Relaxed structures from a DFT study of interstitial H near the interface of SiO2 on the polar faces of Al0.25Ga0.75N

They can include metastable forms and reference structures, such as a clean host or a free molecule. Learned potentials proposed many of the starting structures, and made any amorphous part.

A periodic cell (Al20Ga59H7N75O73Si33, charge +1), relaxed in r2SCAN:
267
Lattice="11.4786 0 0 -0.4415 11.4701 0 0.8757 -0.6175 24.9292" pbc="T T T"
N 2.288 8.839 0.42
N 8.489 7.17 0.484
N 9.4 4.153 0.65
N 4.619 11.059 0.564
N 6.225 4.886 0.706
N 3.257 5.705 0.661
N 0.139 6.443 0.669
N 5.413 7.925 0.66
N 7.22 1.9 0.848
N 1.02 3.385 0.836
N 10.746 9.557 0.834
N 7.778 10.318 0.824
N 1.869 0.409 0.85
N 10.367 1.125 0.911
N 4.127 2.689 0.933
Ga 8.02 5.397 1.243
Ga 4.092 9.302 1.207
Ga 6.787 0.08 1.343
Ga 3.738 0.838 1.304
Ga 11.141 4.687 1.336
Ga 1.898 7.048 1.255
Ga 10.269 7.72 1.252
Ga 7.211 8.514 1.305
Al 1.04 10.066 1.281
Ga 9.008 2.384 1.396
Ga 2.774 3.948 1.42
Al 5.013 6.17 1.36
Al 9.474 10.851 1.433
Al 0.582 1.643 1.46
Ga 5.904 3.162 1.487
N 8.025 5.445 3.222
N 4.994 6.213 3.25
N 1.964 7.01 3.224
N 10.269 7.718 3.208
N 7.152 8.481 3.245
N 4.1 9.223 3.201
N 1.095 9.981 3.189
N 6.769 0.086 3.288
N 3.72 0.852 3.271
N 0.62 1.641 3.315
N 8.97 2.405 3.333
N 2.8 3.997 3.339
N 11.163 4.691 3.268
N 9.437 10.793 3.301
N 5.904 3.205 3.393
Ga 1.946 0.326 3.88
Ga 10.317 1.122 3.932
Ga 4.118 2.65 3.942
Ga 1.023 3.432 3.946
Ga 9.383 4.207 3.923
Al 6.311 4.972 3.915
Al 3.254 5.746 3.902
Ga 0.156 6.479 3.879
Ga 8.504 7.218 3.893
Al 5.416 7.986 3.86
Al 2.377 8.761 3.875
Ga 10.776 9.504 3.867
Ga 7.654 10.273 3.917
Ga 4.569 11.02 3.914
Ga 7.205 1.872 3.963
N 1.935 0.339 5.818
N 6.32 4.974 5.806
N 3.227 5.757 5.797
N 0.184 6.451 5.84
N 8.519 7.244 5.839
N 5.409 8.024 5.767
N 2.401 8.736 5.796
N 10.771 9.512 5.806
N 10.314 1.113 5.86
N 7.187 1.839 5.894
N 4.11 2.65 5.874
N 0.991 3.445 5.87
N 9.438 4.215 5.863
N 7.618 10.308 5.867
N 4.595 11.007 5.875
Al 1.925 6.983 6.422
Al 4.138 9.253 6.45
Al 6.762 0.087 6.484
Ga 3.697 0.841 6.48
Ga 0.613 1.622 6.474
Ga 8.977 2.398 6.459
Ga 5.894 3.188 6.49
Ga 2.778 3.96 6.458
Al 11.179 4.696 6.456
Ga 8.075 5.462 6.519
Ga 5.006 6.247 6.505
Ga 10.299 7.743 6.461
Ga 7.171 8.505 6.498
Ga 1.054 10.03 6.457
Ga 9.427 10.78 6.452
N 11.182 4.668 8.336
N 1.929 6.961 8.319
N 6.76 0.107 8.377
N 3.672 0.887 8.431
N 0.65 1.578 8.414
N 8.977 2.386 8.375
N 5.864 3.228 8.441
N 2.811 3.92 8.389
N 10.277 7.77 8.403
N 4.177 9.23 8.362
N 1.067 10.093 8.418
N 9.438 10.767 8.383
N 8.034 5.443 8.467
N 5.059 6.245 8.496
N 7.133 8.48 8.459
Al 4.116 2.677 8.947
Ga 0.119 6.464 8.947
Ga 2.38 8.757 8.922
Al 1.957 0.369 9.048
Ga 10.309 1.103 8.978
Ga 7.208 1.908 9.029
Ga 1.032 3.392 9.042
Ga 9.416 4.166 9.026
Ga 3.273 5.686 9.04
Ga 7.658 10.282 9.006
Ga 4.561 11.041 9.03
Al 6.32 4.951 9.141
Ga 8.515 7.239 9.108
Ga 10.776 9.537 9.078
Al 5.421 8.008 9.155
N 4.088 2.728 10.784
N 10.303 1.119 10.881
N 9.435 4.104 10.937
N 0.155 6.489 10.868
N 2.361 8.686 10.857
N 7.695 10.29 10.922
N 1.992 0.387 10.997
N 7.258 1.914 10.976
N 0.996 3.309 10.985
N 3.204 5.722 11.025
N 8.538 7.242 11.047
N 4.534 11.022 11.018
N 6.319 4.933 11.103
N 5.344 8.077 11.148
N 10.826 9.577 11.075
Al 1.875 6.953 11.201
Ga 6.795 0.113 11.528
Ga 3.804 0.999 11.502
Ga 11.201 4.672 11.528
Ga 9.434 10.832 11.546
Al 0.553 1.54 11.564
Al 9.024 2.368 11.564
Ga 5.824 3.083 11.587
Ga 1.176 10.049 11.57
Ga 2.75 3.892 11.665
Ga 8.166 5.408 11.676
Ga 10.331 7.739 11.748
Ga 7.22 8.539 11.69
Al 3.945 9.334 11.668
Ga 4.977 6.215 11.813
O 5.094 1.989 13.04
O 2.7 9.727 13.119
O 11.721 0.952 13.181
H 2.801 3.79 13.185
O 6.946 -0.076 13.298
O 9.315 2.13 13.257
O 11.408 5.142 13.265
H 10.54 7.855 13.261
O 8.713 5.269 13.39
O 7.537 8.907 13.459
O 4.982 6.039 13.643
O 9.096 11.034 13.736
Si 10.306 1.08 13.964
Si 7.512 10.402 14.044
Si 10.105 5.238 14.198
Si 5.234 2.28 14.649
O 3.289 7.698 14.679
Si 3.022 9.282 14.699
O 6.409 3.424 14.781
O 4.405 10.058 14.934
Si 4.16 6.358 14.994
O 3.759 2.715 15.158
O 10.178 3.995 15.226
O 10.126 6.544 15.196
O 3.025 5.227 15.306
O 10.643 1.452 15.5
O 5.652 1.03 15.571
O 6.942 10.471 15.57
O 1.18 3.23 15.702
Si 2.716 3.732 15.849
O 1.89 9.567 15.824
O 7.786 5.576 15.924
Si 5.401 10.928 15.863
Si 11.09 2.947 16.016
Si 7.151 4.062 16.084
Si 8.977 6.66 16.309
O 5.082 6.58 16.356
O 8.649 8.255 16.536
O 10.92 9.669 16.664
O 8.159 2.989 16.758
O 5.954 4.259 17.168
Si 0.972 9.413 17.164
O 3.002 3.729 17.429
Si 9.474 9.388 17.367
O 4.914 10.6 17.363
O 10.653 3.058 17.586
Si 5.62 5.757 17.681
O 8.605 10.732 17.657
O 9.496 6.186 17.775
O 1.084 7.957 17.923
Si 9.1 2.955 18.09
O 1.442 10.554 18.242
O 6.943 6.269 18.528
Si 3.14 4.612 18.749
O 4.41 5.619 18.742
Si 5.388 -0.42 18.911
O 8.93 1.581 18.904
Si 8.457 5.769 18.947
O 9.885 8.899 18.866
Si 8.484 0.041 18.985
O 1.844 5.557 18.956
O 4.494 0.931 19.127
O 8.609 4.156 19.083
O 6.907 -0.019 19.201
Si 1.405 7.082 19.27
Si 1.681 -0.363 19.764
O 4.458 9.764 19.793
O 3.344 3.472 19.887
O 2.091 1.192 19.972
O 2.631 7.821 20.024
Si 3.569 1.871 20.079
Si 9.959 9.834 20.198
O 11.188 10.875 20.192
O 8.941 6.466 20.329
O 11.619 6.88 20.294
O 8.654 10.763 20.294
Si 3.282 9.133 20.712
O 2.147 10.281 20.817
Si 10.225 7.122 21.064
O 10.077 8.71 21.338
O 4.301 1.915 21.527
O 5.79 -0.253 22.059
O 3.659 8.693 22.245
H 2.781 4.177 22.413
Si 5.241 1.151 22.58
O 10.182 6.465 22.606
O 6.163 8.641 23.126
O 5.347 4.159 23.174
O 11.536 4.21 23.236
O 2.774 4.714 23.223
O 1.615 7.283 23.178
O 10.208 1.897 23.346
O 8.801 4.098 23.34
O 6.442 1.931 23.354
O 7.418 6.248 23.375
O 8.211 -0.562 23.545
O 1.555 0.895 23.481
O 4.705 6.605 23.492
O 8.738 8.324 23.549
Si 2.704 8.404 23.537
Ga 6.025 10.378 23.503
O 10.346 10.335 23.601
O 4.132 0.634 23.724
Ga 7.04 3.695 23.699
Ga 1.002 5.666 23.672
Si 8.973 6.744 23.677
O 1.967 9.862 23.653
Si 10.216 3.435 23.768
Si 4.285 5.091 23.845
Si 6.18 7.249 23.814
Ga 11.287 0.576 23.863
Si 2.71 -0.059 24.022
Si 8.869 9.854 23.982
H 1.898 2.707 24.743
H 11.556 9.042 24.744
H 8.062 1.244 24.752
H 5.1 2.105 24.849

A periodic cell (Al20Ga59H7N75O73Si33, charge -1), relaxed in r2SCAN:
267
Lattice="11.4786 0 0 -0.4415 11.4701 0 0.8757 -0.6175 24.9292" pbc="T T T"
N 8.516 7.153 0.498
N 2.339 8.824 0.472
N 4.643 11.046 0.599
N 9.397 4.117 0.748
N 5.446 7.913 0.703
N 6.274 4.874 0.778
N 3.345 5.696 0.762
N 1.896 0.387 0.871
N 10.389 1.116 0.948
N 7.242 1.879 0.891
N 1.06 3.369 0.857
N 10.772 9.562 0.863
N 7.804 10.308 0.856
N 4.15 2.678 0.97
N 0.193 6.471 0.959
Ga 10.333 7.694 1.24
Ga 4.112 9.278 1.233
Ga 3.757 0.83 1.317
Ga 11.188 4.721 1.267
Ga 8.062 5.396 1.289
Ga 1.929 7.007 1.258
Ga 7.251 8.49 1.313
Al 1.075 10.034 1.294
Ga 6.809 0.062 1.365
Ga 9.03 2.37 1.446
Ga 2.797 3.965 1.446
Al 5.052 6.157 1.407
Al 0.615 1.643 1.464
Ga 5.928 3.151 1.52
Al 9.507 10.839 1.455
N 4.131 9.222 3.242
N 1.121 9.971 3.22
N 6.792 0.077 3.32
N 3.744 0.844 3.298
N 0.647 1.628 3.333
N 11.184 4.65 3.295
N 8.055 5.444 3.277
N 5.039 6.208 3.307
N 2.031 7.01 3.304
N 10.264 7.742 3.261
N 7.173 8.478 3.271
N 9.46 10.792 3.331
N 8.987 2.387 3.386
N 5.928 3.194 3.435
N 2.829 3.986 3.385
Ga 0.186 6.468 3.786
Ga 1.966 0.314 3.885
Ga 10.346 1.115 3.945
Ga 9.424 4.202 3.931
Al 6.344 4.966 3.94
Al 3.286 5.743 3.925
Ga 8.531 7.221 3.916
Al 5.443 7.981 3.879
Al 2.405 8.747 3.897
Ga 10.797 9.493 3.882
Ga 7.68 10.263 3.926
Ga 4.591 11.011 3.927
Ga 7.226 1.861 3.986
Ga 4.136 2.644 3.956
Ga 1.04 3.43 3.951
N 1.955 0.338 5.838
N 6.342 4.966 5.84
N 3.256 5.747 5.836
N 0.202 6.446 5.839
N 5.431 8.024 5.798
N 2.423 8.742 5.835
N 10.793 9.516 5.838
N 10.337 1.108 5.886
N 7.206 1.832 5.927
N 4.132 2.642 5.903
N 1.013 3.436 5.895
N 9.454 4.209 5.893
N 8.532 7.242 5.877
N 7.639 10.305 5.892
N 4.616 11.005 5.903
Al 11.201 4.701 6.444
Al 1.934 6.977 6.409
Ga 10.329 7.731 6.447
Al 6.781 0.082 6.495
Ga 3.715 0.836 6.487
Ga 0.635 1.621 6.481
Ga 8.998 2.397 6.465
Ga 5.913 3.182 6.499
Ga 2.795 3.953 6.461
Ga 8.097 5.458 6.529
Ga 5.027 6.243 6.512
Ga 7.192 8.503 6.51
Al 4.157 9.252 6.462
Ga 1.074 10.03 6.464
Ga 9.448 10.777 6.46
N 11.197 4.667 8.344
N 1.941 6.961 8.329
N 6.774 0.106 8.398
N 3.685 0.885 8.45
N 0.663 1.577 8.432
N 8.99 2.384 8.392
N 2.823 3.917 8.404
N 10.291 7.77 8.412
N 4.194 9.232 8.382
N 1.082 10.097 8.439
N 9.451 10.768 8.405
N 5.878 3.227 8.461
N 8.047 5.443 8.491
N 5.075 6.247 8.516
N 7.146 8.482 8.482
Al 4.128 2.676 8.948
Ga 0.13 6.462 8.938
Ga 2.394 8.758 8.917
Ga 10.323 1.104 8.982
Ga 7.221 1.91 9.031
Ga 1.043 3.393 9.041
Ga 9.432 4.167 9.024
Ga 3.286 5.685 9.029
Ga 7.671 10.281 9.013
Ga 4.573 11.043 9.035
Al 1.969 0.37 9.058
Al 6.331 4.952 9.145
Ga 8.531 7.242 9.11
Ga 10.793 9.533 9.074
Al 5.436 8.008 9.161
N 4.093 2.729 10.788
N 10.31 1.124 10.892
N 9.443 4.106 10.942
N 0.163 6.49 10.871
N 2.373 8.689 10.86
N 7.703 10.293 10.936
N 1.997 0.394 11.014
N 7.263 1.919 10.988
N 1.001 3.312 10.996
N 3.212 5.724 11.023
N 4.542 11.027 11.03
N 6.319 4.937 11.115
N 8.547 7.248 11.059
N 10.839 9.579 11.084
Al 1.885 6.956 11.177
N 5.354 8.083 11.16
Ga 6.803 0.117 11.532
Ga 3.809 1.003 11.513
Ga 11.208 4.677 11.527
Ga 9.446 10.833 11.528
Al 0.557 1.544 11.577
Al 9.028 2.373 11.567
Ga 5.826 3.084 11.584
Ga 1.189 10.052 11.579
Ga 2.757 3.896 11.659
Ga 8.169 5.411 11.664
Ga 10.345 7.742 11.746
Ga 7.229 8.542 11.7
Al 3.953 9.34 11.66
Ga 4.975 6.222 11.809
O 5.066 1.977 13.04
O 2.667 9.768 13.107
O 11.713 0.965 13.2
H 2.81 3.801 13.179
O 6.948 -0.054 13.305
O 9.306 2.136 13.263
O 11.383 5.147 13.271
H 10.552 7.86 13.26
O 8.684 5.256 13.387
O 7.524 8.921 13.474
O 4.946 6.081 13.645
O 9.086 11.042 13.779
Si 10.292 1.086 13.976
Si 7.5 10.416 14.059
Si 10.076 5.25 14.194
Si 5.192 2.286 14.645
O 3.21 7.723 14.655
Si 2.981 9.314 14.683
O 6.359 3.441 14.758
O 4.387 10.058 14.903
Si 4.093 6.388 14.976
O 3.716 2.727 15.145
O 10.146 4.022 15.237
O 10.08 6.571 15.171
O 2.969 5.242 15.264
O 10.614 1.473 15.513
O 5.606 1.036 15.571
O 6.902 10.481 15.576
O 1.139 3.245 15.705
Si 2.675 3.753 15.835
O 1.868 9.639 15.81
O 7.719 5.634 15.874
Si 5.357 10.931 15.859
Si 11.05 2.968 16.027
Si 7.093 4.118 16.049
O 4.992 6.625 16.346
Si 8.923 6.706 16.274
O 8.63 8.309 16.501
O 10.898 9.727 16.637
O 8.108 3.055 16.726
O 5.888 4.308 17.122
Si 0.947 9.46 17.152
Si 9.451 9.445 17.339
O 4.843 10.586 17.344
O 2.977 3.765 17.403
O 10.591 3.083 17.59
O 8.581 10.792 17.616
Si 5.538 5.794 17.664
O 9.422 6.212 17.734
O 1.064 7.983 17.849
Si 9.028 3.004 18.072
O 1.411 10.578 18.254
O 6.869 6.318 18.474
Si 3.082 4.623 18.749
O 4.348 5.642 18.737
O 9.848 8.964 18.836
Si 5.326 -0.439 18.902
O 8.819 1.628 18.869
O 1.776 5.58 18.866
Si 8.378 5.819 18.911
Si 8.431 0.072 18.951
O 4.447 0.918 19.106
O 8.532 4.206 19.056
O 6.858 -0.055 19.154
Si 1.333 7.101 19.214
Si 1.664 -0.357 19.794
O 3.334 3.457 19.835
O 4.402 9.744 19.78
O 2.086 1.188 20.018
O 2.556 7.822 19.985
Si 3.567 1.877 20.103
O 11.477 6.987 20.139
Si 9.918 9.878 20.186
O 11.162 10.899 20.196
O 8.833 6.547 20.268
O 8.625 10.827 20.258
Si 3.238 9.096 20.721
O 2.112 10.256 20.831
Si 10.134 7.159 21.024
H 1.274 5.237 21.249
O 9.984 8.748 21.317
O 4.372 1.9 21.499
O 5.811 -0.267 22.087
O 3.646 8.618 22.217
O 10.096 6.444 22.504
Si 5.267 1.148 22.604
Ga 1.356 5.378 22.757
O 6.156 8.614 23.173
O 5.434 4.205 23.252
O 1.661 7.168 23.326
O 6.466 1.923 23.382
O 10.245 1.927 23.393
O 8.837 4.116 23.41
O 7.421 6.242 23.403
O 1.566 0.813 23.482
O 2.833 4.535 23.453
Ga 6.032 10.355 23.537
O 11.554 4.313 23.562
O 4.686 6.584 23.564
Si 2.738 8.301 23.567
O 8.775 8.3 23.589
O 10.353 10.342 23.617
O 7.781 10.875 23.567
O 4.141 0.627 23.729
Si 8.991 6.705 23.681
O 2.045 9.8 23.682
Ga 7.078 3.705 23.759
Ga 11.299 0.583 23.901
Si 10.258 3.461 23.868
Si 4.252 5.032 23.899
Si 6.165 7.21 23.855
Si 2.737 -0.109 24.037
Si 8.89 9.832 24.011
H 8.087 1.239 24.795
H 1.991 2.783 24.762
H 11.598 9.029 24.77
H 5.119 2.11 24.886

A periodic cell (Al20Ga59H7N75O73Si33, charge -1), relaxed in r2SCAN:
267
Lattice="11.4786 0 0 -0.4415 11.4701 0 0.8757 -0.6175 24.9292" pbc="T T T"
N 8.494 7.18 0.508
N 2.297 8.842 0.47
N 4.612 11.056 0.607
N 9.392 4.157 0.693
N 6.19 4.911 0.685
N 0.176 6.422 0.71
N 5.427 7.941 0.73
N 1.85 0.389 0.878
N 10.356 1.126 0.941
N 7.205 1.913 0.875
N 1.007 3.372 0.859
N 10.746 9.55 0.863
N 7.777 10.328 0.854
N 4.096 2.684 0.964
Ga 7.995 5.398 1.234
Ga 10.301 7.685 1.232
Ga 4.087 9.29 1.249
Ga 3.723 0.842 1.319
N 3.258 5.75 1.327
Ga 1.92 7.026 1.318
Ga 7.216 8.518 1.334
Al 1.043 10.047 1.317
Ga 6.78 0.091 1.362
Ga 8.997 2.395 1.415
Ga 2.758 3.974 1.444
Ga 11.149 4.69 1.363
Al 4.996 6.182 1.423
Al 0.578 1.645 1.476
Ga 5.873 3.191 1.472
Al 9.477 10.847 1.454
N 8.035 5.44 3.236
N 10.257 7.718 3.219
N 1.088 9.998 3.229
N 6.768 0.091 3.315
N 3.719 0.839 3.298
N 0.605 1.634 3.339
N 11.164 4.687 3.308
N 5.097 6.244 3.342
N 1.89 7.08 3.343
N 7.164 8.502 3.28
N 4.098 9.221 3.252
N 9.438 10.793 3.326
N 8.966 2.402 3.361
N 5.901 3.214 3.402
N 2.778 3.916 3.417
Al 3.254 5.75 3.666
Ga 1.939 0.335 3.893
Ga 10.312 1.12 3.943
Ga 9.387 4.21 3.928
Al 6.328 4.976 3.944
Ga 0.144 6.487 3.905
Ga 8.503 7.217 3.892
Al 5.434 7.992 3.897
Al 2.365 8.776 3.923
Ga 10.774 9.493 3.873
Ga 7.657 10.281 3.931
Ga 4.566 11.016 3.929
Ga 7.194 1.883 3.965
Ga 4.115 2.645 3.956
Ga 1.02 3.423 3.973
N 3.23 5.758 5.747
N 1.932 0.345 5.844
N 6.333 4.962 5.841
N 5.415 8.041 5.809
N 2.404 8.758 5.849
N 10.768 9.511 5.828
N 10.312 1.111 5.883
N 7.188 1.838 5.91
N 4.122 2.641 5.906
N 0.979 3.441 5.909
N 9.435 4.213 5.885
N 0.167 6.447 5.884
N 8.517 7.244 5.857
N 7.62 10.312 5.893
N 4.597 11.012 5.903
Ga 2.786 3.982 6.415
Al 1.937 6.97 6.386
Al 6.762 0.09 6.491
Ga 3.697 0.843 6.488
Ga 0.611 1.626 6.485
Ga 8.974 2.399 6.462
Ga 5.896 3.184 6.499
Al 11.174 4.695 6.468
Ga 8.077 5.463 6.528
Ga 4.983 6.239 6.461
Ga 10.296 7.74 6.468
Ga 7.173 8.505 6.507
Al 4.141 9.261 6.469
Ga 1.05 10.035 6.468
Ga 9.427 10.78 6.458
N 1.931 6.957 8.317
N 6.76 0.108 8.394
N 0.646 1.575 8.434
N 8.974 2.385 8.388
N 2.811 3.92 8.381
N 11.178 4.665 8.357
N 10.273 7.771 8.422
N 4.179 9.234 8.387
N 1.062 10.094 8.44
N 9.435 10.769 8.402
N 3.669 0.883 8.452
N 5.866 3.224 8.46
N 8.037 5.445 8.487
N 5.059 6.245 8.495
N 7.135 8.481 8.48
Al 4.112 2.679 8.939
Ga 0.122 6.464 8.935
Ga 2.379 8.754 8.91
Ga 10.307 1.105 8.981
Ga 7.206 1.909 9.034
Ga 1.039 3.394 9.032
Ga 9.414 4.165 9.031
Ga 3.276 5.682 9.017
Ga 7.654 10.281 9.011
Ga 4.56 11.043 9.036
Al 1.953 0.368 9.052
Al 6.316 4.953 9.131
Ga 8.514 7.239 9.116
Al 5.421 8.001 9.15
Ga 10.773 9.535 9.077
N 4.084 2.725 10.785
N 10.299 1.119 10.891
N 9.433 4.1 10.947
N 0.154 6.488 10.869
N 2.36 8.686 10.858
N 7.689 10.289 10.936
N 1.986 0.386 11.009
N 7.255 1.912 10.989
N 0.996 3.307 10.987
N 3.205 5.718 11.021
N 4.533 11.021 11.032
N 6.317 4.93 11.102
N 8.536 7.242 11.063
N 10.822 9.574 11.084
Al 1.878 6.95 11.175
N 5.344 8.075 11.156
Ga 6.792 0.113 11.538
Ga 3.798 0.996 11.497
Ga 11.203 4.672 11.518
Ga 9.432 10.83 11.531
Al 0.549 1.542 11.567
Al 9.019 2.367 11.571
Ga 5.819 3.082 11.581
Ga 1.173 10.045 11.558
Ga 2.749 3.892 11.659
Ga 8.161 5.405 11.671
Ga 10.334 7.735 11.748
Ga 7.217 8.537 11.699
Al 3.944 9.331 11.664
Ga 4.975 6.21 11.798
O 5.083 1.982 13.046
O 2.704 9.735 13.122
O 11.715 0.962 13.19
H 2.801 3.786 13.18
O 6.949 -0.064 13.312
O 9.304 2.127 13.267
O 11.397 5.131 13.263
H 10.545 7.85 13.262
O 8.699 5.26 13.391
O 7.523 8.912 13.473
O 4.998 6.015 13.629
O 9.092 11.032 13.766
Si 10.298 1.078 13.97
Si 7.508 10.408 14.058
Si 10.094 5.233 14.191
O 3.303 7.688 14.633
Si 5.224 2.269 14.653
Si 3.026 9.269 14.691
O 6.408 3.404 14.78
O 4.407 10.043 14.946
Si 4.165 6.348 14.967
O 3.754 2.717 15.166
O 10.165 3.995 15.227
O 10.118 6.542 15.186
O 3.017 5.23 15.27
O 10.636 1.454 15.507
O 5.625 1.017 15.585
O 6.934 10.474 15.585
O 1.169 3.233 15.68
Si 2.703 3.744 15.835
O 1.901 9.525 15.826
O 7.778 5.574 15.909
Si 5.389 10.917 15.884
Si 11.082 2.95 16.014
Si 7.146 4.059 16.076
O 5.083 6.578 16.326
Si 8.971 6.656 16.301
O 8.653 8.254 16.531
O 10.94 9.642 16.663
O 8.156 2.99 16.753
O 5.944 4.258 17.153
Si 0.988 9.369 17.175
O 2.966 3.772 17.41
Si 9.49 9.379 17.365
O 4.905 10.57 17.38
O 10.647 3.063 17.583
O 8.635 10.735 17.642
Si 5.613 5.76 17.661
O 9.489 6.171 17.758
O 1.086 7.909 17.919
Si 9.093 2.959 18.088
O 1.471 10.506 18.248
O 6.939 6.274 18.495
O 4.397 5.641 18.706
Si 3.149 4.606 18.761
Si 5.398 -0.46 18.938
O 8.919 1.579 18.889
Si 8.448 5.773 18.939
O 9.886 8.892 18.862
Si 8.502 0.031 18.977
O 1.85 5.538 19.006
O 4.513 0.889 19.148
O 8.597 4.159 19.073
O 6.928 -0.066 19.182
Si 1.394 7.062 19.299
Si 1.708 -0.381 19.763
O 3.427 3.428 19.822
O 4.483 9.725 19.827
O 2.093 1.182 19.918
O 2.603 7.844 20.03
Si 3.579 1.843 20.091
Si 9.976 9.821 20.2
O 11.215 10.847 20.177
O 8.92 6.491 20.3
O 11.586 6.873 20.282
O 8.683 10.77 20.283
Si 3.29 9.117 20.756
O 2.186 10.301 20.832
Si 10.203 7.107 21.085
O 10.075 8.704 21.338
H 3.909 5.765 21.359
O 4.252 1.852 21.549
O 5.844 -0.208 22.106
O 3.664 8.662 22.274
Si 5.207 1.16 22.636
O 5.61 4.359 22.552
O 10.112 6.449 22.584
Si 4.265 5.214 22.672
O 1.667 7.202 23.232
O 6.126 8.61 23.205
O 11.541 4.256 23.316
O 10.213 1.923 23.376
O 8.802 4.106 23.38
O 2.951 4.569 23.371
O 7.423 6.261 23.44
O 1.544 0.839 23.485
O 6.292 2.044 23.452
O 8.19 -0.568 23.578
Ga 6.974 3.843 23.628
O 4.728 6.484 23.645
Si 2.717 8.347 23.591
O 8.748 8.337 23.567
Ga 6.003 10.357 23.551
O 10.329 10.357 23.616
Ga 1.375 5.447 23.721
Si 8.975 6.753 23.704
O 1.961 9.808 23.673
O 4.119 0.557 23.75
Si 10.23 3.47 23.802
Ga 11.277 0.596 23.896
Si 6.149 7.207 23.899
Si 2.688 -0.11 24.048
Si 8.861 9.861 24.013
H 8.054 1.275 24.779
H 1.929 2.743 24.764
H 11.576 9.037 24.772
H 5.084 2.122 24.881
